Simulation summary

GaBr2I [P63/mmc]
functional: r2SCAN meta-GGA
m$_e$*: 0.57 m_e

AuClRb$_2$ [Cmcm, No. 63]
functional: r2SCAN meta-GGA
m$_e$*: 0.57 m_e

LiNbO3-type magnesium metasilicate
functional: DFT-LDA
m$_e$*: 0.45 m_e

HgPbS2 [P-4m2]
functional: r2SCAN meta-GGA
m$_e$*: 0.28 m_e

N$_2$SnSr [I-42d, No. 122]
functional: GLLB-SC
m$_e$*: 0.30 m_e

Cs2HgGeS4 [C2]
functional: r2SCAN meta-GGA
m$_e$*: 0.50 m_e

ordered LiGe$_{0.5}$Si$_{0.5}$S$_2$ [Fmm2, No. 42]
functional: SOGGA
m$_e$*: 0.35 m_e

AlB$_4$N$_3$P$_2$ [R3m, No. 160]
functional: TASK
m$_e$*: 0.42 m_e